DFT results

Within r2SCAN+rVV10, the neutral point defect v_Zn in CsZnAs (P-6m2) (36-atom cell, chemical potentials of the pure elements) is found to have an E_form of 2.22 eV.

Within GW (G0W0 from HSE06), AuCoF6 (P-1) is found to have a computed electronic band gap of 5.12 eV.

Within GGA-PBEsol, Ag2CuAl (P4mm) is found to have an elastic-constant Debye temperature T_D of 284.4 K.

The point defect Al_V in 1T-VS2 (P-3m1) (x_Al = 11.1%) was studied in rVV10, where its density of states within about 0.4 eV of the Fermi energy equals 0.602 states/eV per atom, its degree of spin polarisation around E_F equals 25.99 %, its total spin moment per cell equals 5.421 Bohr magnetons and its maximum local spin moment equals 0.696 Bohr magnetons.

Within r2SCAN meta-GGA, the (110) surface plane of Bi3Te2Se2 (C2/m) (4.2 Å thin film) is found to have an average nearest-neighbor distance of 2.789 Å, a film thickness (nucleus to nucleus) of 2.696 Å and a shortest interatomic contact of 2.714 Å.

Al8P6AsSb (Amm2) was studied in GGA-PBEsol, where its a-axis length equals 7.896 Å, its unit cell dimension b equals 7.891 Å and its c equals 11.15 Å.

Within r2SCAN meta-GGA, the point defect Ti_Ir in Cu3Au-type NbIr3 (substitution level 1/24) is found to have a density of states within about 0.4 eV of the Fermi energy of 0.433 states/eV per atom.

Within r2SCAN meta-GGA, Zn2Ga3Al3 (Immm) is found to have a V/N of 16.0 A^3/atom.

The (001) surface of LiYF4 (I41/a) (5.3 Å film) was studied in vdW-DF-cx, where its conduction band minimum below the vacuum level equals 1.50 eV.

The (100) surface plane of CdZn4O5 (I-4) (14.7 Å thin film) was studied in MACE-MPA-0 (machine-learned potential), where its specific surface energy equals 1.27 J/m^2.

Within r2SCAN meta-GGA, Pt5Cu7 (P3m1) is found to have a density of states within about 0.4 eV of the Fermi energy of 0.494 states/eV per atom.

Within HSE06 hybrid DFT, the neutral point defect v_Ag in Ba2CoAgN (P4/mmm) (30-atom cell, chemical potentials of the pure elements) (remark: doubtful: it includes the strain energy of another functional's geometry) is found to have an E_form of 0.22 eV.

Sc4Pt3Ge (Pmm2) was studied in r2SCAN meta-GGA, where its computed electronic band gap equals 0.00 eV.

The neutral point defect v_Fe in Fe4PtNi3 (P4/mmm) (32-atom cell, chemical potentials of the pure elements) was studied in r2SCAN meta-GGA, where its E_form equals 1.84 eV.

Within r2SCAN meta-GGA, a neutral Zn interstitial in HgZn5Te6 (P-4m2) (24-atom cell, from the pure elements) is found to have an E_form of 1.44 eV.

Within GGA-PBEsol, the neutral point defect S_Se (site 2 of 2) in Ge6S3Se2Te (Cm) (supercell of 36 atoms) is found to have an average outward displacement of the defect's nearest neighbors of -0.051 Å and a displacement d_max of the most displaced host atom of 0.088 Å.